Calculated properties

compound, space group, case, method, remark, result
W3Ni2N, "P4_132, No. 213", r²SCAN geometry, LAK + Boltzmann transport with a constant relaxation time, the same calculation in r2SCAN missed its lab check on Hall coefficients for a constant mean free path, "normal Hall coefficient at 295 K (low field, negative for n-type conduction) 5.33 ×10⁻¹⁰ m³/C"
"fluorinated MgO(111), with 13.1 bridging F per nm², after replacing 1.1 O per nm² by 2 F each", -, "removal of one surface atom as MgF2(g), 0.92 nm² cell", rev-vdW-DF2//r2SCAN+rVV10, "not checked against measurements; a rebuilt layer, which a real surface needn't reach; an upper bound", "ΔE_removal at the most favorable site found, with any ligands drawn from the surface 3.95 eV"
"t-ZrO2 (110) slab in vacuum (P42/nmc, 4 cation layers)", -, "H2O adsorbed on both surfaces at 2 per 26 Å² each, indexed to lattice parameters 3.6, 3.6 and 5.2 Å", PBEsol on r2SCAN+rVV10 geometries, not checked against measurements, total energy referenced to the bulk monoclinic (P21/c) crystal and isolated H2O molecules at T = 0 K -42.2 meV per cation; E_rel of the parent crystal (reference: bulk monoclinic P21/c) 78.7 meV per cation
dissociation step H2(a) → 2 H(a) over Ru(0001) with a Cp ligand density of 1.3 nm⁻², -, supercell area of 1.59 nm², harmonic transition-state theory on rev-vdW-DF2, this method missed its lab check on clean surfaces' barriers, "log10 of the backward rate constant in site⁻¹ s⁻¹ at 300 °C and unit coverages 7.1; base-10 logarithm of the reaction probability per incident gas molecule at 300 °C, if not blocked by the layer 0.0"
CaCu5-type LaCu5, -, -, RPBE + Boltzmann transport, the same calculation in r2SCAN missed its lab check, "electrical resistivity due to phonon scattering at 673 K, current along a 78.2 μΩ-cm; electrical resistivity due to phonon scattering at 673 K, current along c 31.1 μΩ-cm; average electrical resistivity over crystal directions at 673 K, phonon scattering only 51.9 μΩ-cm"
TiSi2, "Fddd, No. 70", "C54 structure, axes b < a < c, in compression along [001], other stresses relaxed", DFT (r2SCAN), -, relative volume change at 0.8% compressive strain -0.6 %; relative volume change at 2% compressive strain -1.4 %; relative volume change at 4% compressive strain -2.7 %; relative volume change at 6% compressive strain -3.8 %; relative volume change at 8% compressive strain -4.7 %; relative volume change at 10% compressive strain -5.4 %
alpha-quartz SiO2, "P3_221, No. 154", "Zn incorporated on the Si sublattice (Zn_Si), net magnetization 1 μB (q = +1), 0 μB (q = 0), metastable geometry for q = +1", DD-r2SCAN, it has rearranged away from the named sites; the same atoms are lower as another defect; such values missed their lab check, vertical emission energy for radiative electron capture at charge state +1 5.99 eV; vertical photoionization energy for electron emission from charge state 0 9.58 eV; vertical emission energy for radiative capture of a hole by the defect in charge state 0 1.00 eV; vertical optical transition energy for hole ionization at q = +1 4.59 eV
bare W(110), -, "reaction C5H7O2* + H2 → Hacac + H* at a full inhibitor layer of acetylacetone (enol) (bound by Hacac → C5H7O2* + ½ H2; 2.7 per nm²), 1.48 nm² cell, gas at 10 Pa", transition-state theory on r2SCAN+rVV10, this method missed its lab check on layers' densities and losses, Arrhenius activation energy of the reaction from the adsorbed state at 250 °C 0.39 eV; log10 of the pre-exponential factor for the reaction from the adsorbed state in s⁻¹ at 250 °C 10.1; log10(k/s⁻¹) from the adsorbed state at 250 °C 6.4; common logarithm of the rate coefficient for the reverse process (per second) at 250 °C 8.0; kB T² d ln k_des/dT for the gaseous product at 250 °C 2.54 eV; log10 of the product desorption prefactor in s⁻¹ (250 °C) 20.6
KB6, Pm-3m, r2SCAN structure, LAK + Boltzmann transport with a constant relaxation time, the same calculation in r2SCAN missed its lab check on Hall coefficients for a constant mean free path, "normal Hall coefficient at 295 K (low field, negative for n-type conduction) 3.15 ×10⁻¹⁰ m³/C"
C40 MoSi2, -, N interstitial defect (N_i), r2SCAN with HSE06 band edges, a lower state may be missing; a further charge may be stable; this method missed its lab check, only stable charge state q -1 e
GaN, -, "N-Fe pair (N_i–Fe_Ga), charge -1, Cs symmetry, atom: the defect's N, with 1 N, 2 Ga and 1 Fe as neighbours", DFT (r2SCAN), -, Einstein frequency along the stiffest axis (all other atoms fixed) 906 cm^-1; Einstein wavenumber along the intermediate principal axis (all other atoms fixed) 547 cm^-1; Einstein wavenumber along the softest principal axis (all other atoms fixed) 473 cm^-1
clean Mo(110), -, "reaction Ru(EtCp)2 → C14H17Ru* + H* (by C-H scission; Ru(EtCp)2 = bis(ethylcyclopentadienyl)ruthenium) at a full inhibitor layer of acetylacetone (enol) (bound by Hacac → C5H7O2* + ½ H2; 3.3 per nm²), 1.54 nm² surface unit cell, gas-phase pressure of 10 Pa", transition-state theory on rev-vdW-DF2//r2SCAN+rVV10, not checked against measurements; with estimated vibrations, Arrhenius activation energy of the reaction from the adsorbed state at 250 °C 2.37 eV; log10(k/s⁻¹) from the adsorbed state at 250 °C -9.9; common logarithm of the rate coefficient for the reverse process (per second) at 250 °C 5.6; log10 of the reaction probability per surface collision at 250 °C -23.7
"Pca2₁ ZrO2 with 3.12% Ca on cation sites, compensated by vacancies on 1.56% of O sites", -, "(111)-oriented film at 0% epitaxial strain, biaxial, one Zr31CaO63 special quasirandom structure, uniform switching through the Pbcm phase, oxygen ions passing through the cation planes", r2SCAN+rVV10, not checked against measurements, "polarisation switching barrier 133.4 meV per formula unit; energy of the polarization-reversed state with respect to the starting state, for a fixed dopant arrangement -0.1 meV per formula unit; ferroelectric polarization Ps along c, half of the total reversal 2P_s 65.3 μC cm⁻²; OOP spontaneous polarization 38.1 μC cm⁻²"
"freestanding (001)-oriented Hf0.5Zr0.5O2 thin film 6 cation layers thick, cut from the ferroelectric orthorhombic Pca2_1 phase", -, "polar c axis, alternating Hf and Zr planes, 1×2 supercell, 3 OH⁻ adsorbed on the positive surface and 3 H⁺ on the negative surface per 53 Å² cell", one-shot HSE06 on r2SCAN+rVV10 orbitals and geometries, not checked against measurements; sensitive to the arrangement of H; the k-mesh can miss a band edge, ionization energy at the positive polar face 7.89 eV; ionization potential of the negatively polarized surface 7.24 eV; E_vac − E_CBM at the positive polar face 2.34 eV; E_vac − E_CBM at the negative polar face 1.68 eV; calculated electronic band gap (counting any surface states) 5.55 eV
bond-breaking step Al(CH3CH(CH2)CH3)Cl2_ads → Al(CH3CH(CH2)CH3)Cl_ads + Cl_ads on the Al/Sc-terminated Al3Sc(111) slab, -, -, optB88-vdW//rev-vdW-DF2, the same calculation in rev-vdW-DF2 missed its lab check, Ea from the adsorbed reactant 0.05 eV; transition-state energy relative to the gas-phase reactant -1.93 eV
zinc-blende Ge0.5Si0.5, -, "Ca incorporated on the Si sublattice (Ca_Si), μi = μi(pure element) for every species", r2SCAN with HSE06 band edges, not converged with the cell's size; not checked against measurements, defect formation enthalpy with the Fermi energy at midgap 2.25 eV; equilibrium charge state for a mid-gap Fermi level -1 e
amorphous 4:1:1 indium-gallium-zinc oxide, -, "O atom (bonded to 1 In, 1 Ga and 1 Zn; 3.89 Å from the defect) at interstitial H (charge +1; as a hydroxyl; nearest metals Zn at 2.5 Å, In at 2.6 Å, Ga at 2.6 Å, In at 2.7 Å and In at 3.0 Å)", DFT (r2SCAN), such values missed their lab check; a learned potential made the glass, ¹⁷O NMR quadrupolar coupling parameter C_Q 5.81 MHz; asymmetry parameter of the nuclear quadrupole interaction 0.51
"Cu(100) slab, initially bare, with O surface coverage of 15.8 atoms per square nanometre", -, "reaction O(g) → O(surface), 1.01 nm² supercell", rev-vdW-DF2//r2SCAN+rVV10, "r2SCAN+rVV10 missed its lab check; a rebuilt layer, which a real surface needn't reach; r2SCAN+rVV10's magnetism here may be an artefact", mean energy change of the reaction on going from zero to this coverage -4.51 eV
"indium zinc oxide (amorphous, 1 In per 5 Zn)", -, "Zn atom (bonded to 4 O; to 5 O without the defect; 2.12 Å from the defect) at an O vacancy (charge 0; the missing O was bonded to 1 In and 3 Zn; nearest metals Zn at 1.7 Å, Zn at 1.8 Å, Zn at 2.1 Å, In at 2.2 Å and Zn at 2.9 Å)", HSE06 on r2SCAN geometries, such values missed their lab check; a learned potential made the glass; it may ionize in a larger cell, ⁶⁷Zn quadrupolar coupling constant C_Q 28.0 MHz
gas-phase dissociative ionization e⁻ + BMeBr2 → BBr2 + CH3⁺ + 2 e⁻, -, -, r2SCAN-D4//ωB97X-D3(BJ), not checked against measurements, 0 K thermochemical threshold energy 14.27 eV
SiBrCl3(a) → SiCl3(a) + Br(a) on the Si-terminated (110) face of Mo3Si, -, -, rev-vdW-DF2, this method missed its lab check; DFT didn't follow the whole path, transition-state energy relative to the gas-phase reactant -0.34 eV
the gas-phase ion-pair formation e⁻ + SnBr3 → SnBr2⁺ + Br⁻ + e⁻, -, -, B2GP-PLYP-D3(BJ)//ωB97X-D3(BJ), not checked against measurements, 0 K thermochemical threshold energy 7.64 eV
Ce-doped monoclinic ZrO2 (P21/c) with 6.25% of cation sites substituted, -, "Zr30Ce2O64 SQS supercell, one configuration, matched to the polar phase's (001) plane at -3% biaxial strain, own lowest-energy orientation", HSE06 on r2SCAN+rVV10 geometries, not checked against measurements; the monoclinic phase is strongly distorted, energy relative to the polar orthorhombic Pca2_1 film -42.1 meV per formula unit
the gas-phase oxidative addition PtCl2(CO) + HI → PtHCl2I(CO), -, -, transition-state theory with Eckart tunneling on CCSD(T)//ωB97X-D3(BJ), "the same calculation in ωB97M-V missed its lab check on rates; overstated, as the saddle lies below the reactants; may be far slower at low pressure; its basis overbinds saddles with such heavy atoms, so the barrier is probably too low", "log10 rate constant (cm3 molecule-1 s-1, 100 °C, high-P limit) -9.6; log10 rate constant (cm3 molecule-1 s-1, 200 °C, high-P limit) -9.7; log10 rate constant (cm3 molecule-1 s-1, 300 °C, high-P limit) -9.9; log10 rate constant (cm3 molecule-1 s-1, 400 °C, high-P limit) -10.2"
amorphous 4:2:3 indium-gallium-zinc oxide, -, "Ga atom (bonded to 4 O; 3.42 Å from the defect) at interstitial H (charge -1; as H on metal; nearest metals In at 2.0 Å, In at 2.0 Å, In at 2.3 Å, Zn at 3.0 Å and Zn at 3.0 Å)", LAK on r2SCAN geometries, such values missed their lab check; a learned potential made the glass; usually not the lowest form at this charge; includes a lasting rearrangement of the glass, ⁷¹Ga quadrupole coupling C_Q (eQV_zz/h) 20.7 MHz
gaseous RuH(PF3), -, name: hydrido(trifluorophosphine)ruthenium, ωB97M-V//ωB97X-D3(BJ), -, ground-state 2S + 1 value 2
amorphous Si3N4 with 4.3×10¹⁴ cm⁻² NH2 and 4.3×10¹⁴ cm⁻² NH, -, "reaction N-H* + HfCpCl3 → N-Hf(C5H5)Cl2* + HCl (HfCpCl3 = trichloro(cyclopentadienyl)hafnium), 1.16 nm² surface unit cell, gas-phase pressure of 10 Pa", transition-state theory on ωB97M-V//r2SCAN+rVV10, r2SCAN+rVV10 missed its lab check on sticking probabilities; its edge-sharing tetrahedra may be unusually reactive; one patch of a glass that a learned potential made; the slab has a lower form, Arrhenius activation energy of the reaction from the adsorbed state at 250 °C 0.81 eV; log10(k/s⁻¹) from the adsorbed state at 250 °C 4.3; log10 of the reaction probability per surface collision at 250 °C -0.9
gaseous SiMe3(SH)⁺, -, "doublet, cation of: trimethyl(sulfanyl)silane", ωB97X-D3(BJ), -, maximum Hirshfeld α − β electron population of any one Me ligand 0.03; Hirshfeld spin population on the sulfanyl ligand 0.91
an isolated pair of neutral Rb and Ag atoms, -, "lowest electronic state found, head-on collision, by centre-of-mass energy", scalar-relativistic ωB97M-V, not checked against measurements, distance of closest approach r0 at E = 1 eV 2.154 Å; distance of closest approach r0 at E = 3 eV 1.979 Å; distance of closest approach r0 at E = 10 eV 1.710 Å; distance of closest approach r0 at E = 30 eV 1.442 Å; distance of closest approach r0 at E = 100 eV 1.153 Å; distance of closest approach r0 at E = 300 eV 0.915 Å
interstitial C at the interfaces of SiO2 with both polar surfaces of 4H-SiC, -, "0.5 Å into the 4H-SiC from interface 1, the Si face, (0001), of 4H-SiC against SiO2, bonded to 2 C + 1 Si at charge +2, bonded to 1 C + 3 Si at charge -2", HISS, one site in one model; shallow levels aren't counted; a lower state of another sort isn't counted, stable charge state in the p-type limit (EF at the top of the 4H-SiC valence band) 2 e; stable charge state at the CBM of 4H-SiC -1 e
Si on the Ni site at the (111) twin boundary in MnP-type NiSi, -, 2.63 solutes per nm² of boundary, PBEsol + Landauer transport, the same calculation in r2SCAN missed its lab check on pure metals' clean boundaries; may not be converged, solute-induced increase in specific grain boundary resistance 0.16 fΩ m²; RA product 1.63 fΩ m²; electron reflection coefficient R (mean) 50.4 %; Landauer G/A 0.3083 ×10¹⁵ S/m²
"bare, unpassivated (110) RuAl", -, "Si atom (bonded to O and 3 C) of intact adsorbed SiMe3(OH), 1.00 nm⁻² coverage", RPBE ΔSCF on r2SCAN+rVV10 geometries, not checked against measurements; the hole is probably overscreened in this small cell, "core-level Si 2p3/2 binding-energy shift (relative to Si bonded to O and 3 C in gaseous SiMe3(OH), after adding the adsorbate-free surface's work function) -0.38 eV"